With HISS, we obtain for CoNi2Te2 (Ibam) a DOS within ~0.2 eV of EF of 0.322 states/eV per atom.

Calculations on Cl6LiTiTl2 (R-3) with r2SCAN+rVV10 (remark: doubtful: the run may have ended in a false, metastable or unconverged electronic or spin state) yield a DOS within ~0.2 eV of EF of 0.500 states/eV per atom.

With r2SCAN+SOC, we obtain for a GaPt2Zr2(0 1 0) slab (C2/c) (film thickness 5.6 Å) a DOS within ~0.2 eV of EF of 0.746 states/eV per atom.

Calculations on a slab cut parallel to the (110) plane of Ge4MoTi (ca. 8 Å thick, in the ordered crystal's own setting) with GGA-PBEsol yield a DOS within ~0.2 eV of EF of 0.583 states/eV per atom.

Calculations on the (11-20) surface of NiAgCu3 (R3m) (6.5 Å film) with r2SCAN+rVV10 yield a DOS within ~0.2 eV of EF of 0.463 states/eV per atom, a spin polarisation of the electronic states near the Fermi level of -31.72 % and a maximum spin magnetic moment on a single atom of 0.919 μB.

With HSE, we obtain for a Ge6TaV2(0 0 1) slab (C222) (film thickness 6.6 Å) a DOS within ~0.2 eV of EF of 0.366 states/eV per atom, a spin polarisation of the electronic states near the Fermi level of -12.90 % and a maximum spin magnetic moment on a single atom of 2.268 μB.

Calculations on a C2N2Ti3V(0 1 0) slab (C2/m) (film thickness 4.5 Å) with GGA-PBEsol (remark: doubtful: the average over energy may be far from the value at the Fermi level itself, and can even change the other way) yield a DOS within ~0.2 eV of EF of 0.464 states/eV per atom.

Calculations on a B19 PtTi(1 1 0) slab (Pmma) (film thickness 4.7 Å) with r²SCAN yield a DOS within ~0.2 eV of EF of 0.844 states/eV per atom.

With optB88-vdW, we obtain for a slab cut parallel to the (10-10) plane of TiV2 (approximately 13 Å thick, with Zn on the outermost V sites) a DOS within ~0.2 eV of EF of 1.464 states/eV per atom.

With GGA-PBEsol, we obtain for the (010) surface of WAlO4 (P21/c) (9.0 Å film) a DOS within ~0.2 eV of EF of 0.454 states/eV per atom.

Calculations on Cu3In2Pd4 (C2/m) with r²SCAN yield a DOS within ~0.2 eV of EF of 0.342 states/eV per atom.

With HSE, we obtain for Cu2Ge (P4/nmm) a DOS within ~0.2 eV of EF of 0.279 states/eV per atom.